hexagonal Y2AgAuO4 in P-6m2, hexagonal | r2SCAN shifted to the HSE06 gap | refractive index at long wavelengths 2.17 | electronic permittivity 4.73 | refractive index at 589 nm 2.27 | birefringence at long wavelengths 0.103 | birefringence at 589 nm 0.149 | Abbe number 15
triclinic C7H7NO5S in P-1, triclinic | r2SCAN+rVV10 | mean Bader basin volume (C) 10.2 Å³ | mean Bader basin volume (H) 5.7 Å³ | mean Bader basin volume (O) 16.7 Å³ | mean Bader basin volume (N) 7.1 Å³ | mean Bader basin volume (S) 5.6 Å³